Simulation summary

formula & space group & theory & remark & conduction-band effective mass [m_0] \\
\hline
triclinic Be₃Zn₃Te₄Se₂ & P1 & r²SCAN & doubtful & 0.33 \\
rhombohedral SrCO₃ & R3m & MS0 & - & 0.85 \\
tetragonal CsLiGa₂S₄ & I4̄ & r²SCAN+D3(BJ) & - & 0.37 \\
tetragonal AgHg₂BS₄ & I4̄ & PBEsol & - & 0.07 \\
monoclinic BiRhCl₆ & C2 & r²SCAN+D3(BJ) & - & 1.66 \\
FrNa2AsO4 & I-42m & r²SCAN+D3(BJ) & - & 0.38 \\
rhombohedral Ti₂Pd₂GeSi & R3m & WC & - & 1.06 \\
rhombohedral MgCd₂ZnSe₄ & R3m & r²SCAN+D4 & - & 0.13 \\
KZrO3 & C2/m & r²SCAN-L & doubtful & 1.14 \\
monoclinic Cs₂AcLaSeS₃ & Pm & r²SCAN & doubtful & 0.57 \\
rhombohedral Fr₄ZnAsP & R3m & SCAN & - & 0.22 \\
tetragonal YGaN₂ & P4̄m2 & AM05 & - & 0.22 \\
monoclinic InAl₂Se₃ & C2/m & r²SCAN+D4 & - & 0.32 \\
tetragonal Pb₂LaNbO₆ & I4/m & PBEsol & - & 0.33 \\
orthorhombic Ga₄S₄TeSe & Imm2 & mTASK & - & 0.57 \\
monoclinic SrGa₂O₄ & P2₁ & PBEsol & - & 0.35 \\
Ag2TeI6 & P-31m & rVV10 & doubtful & 0.32 \\
tetragonal MgSc₂ZrN₄ & I4̄2m & PBEsol & - & 1.49 \\
tetragonal Cs₂CaMgP₂ & P4̄m2 & mTASK & - & 0.44 \\
orthorhombic In₅P₄As & Imm2 & PBEsol & - & 0.03 \\
orthorhombic TiSi₃C₄ & Pmm2 & LDA & doubtful & 0.49 \\
AcAgOS & P4/nmm & MS2 & - & 0.26 \\
trigonal Hf₂TiGeC₄ & P3m1 & PBEsol & - & 0.48 \\
tetragonal Ag₂GaBO₄ & I4̄ & N12-SX & - & 0.38 \\